{"compound": "SnZrBa4O8", "space_group": "Cmmm, no. 65", "method": "LDA", "remark": "doubtful: the cell and its end members may not have kept one structure", "ΔH_mix relative to Ba2ZrO4 (I4/mmm) and Ba2SnO4 (I4/mmm) [meV atom⁻¹]": -11.61}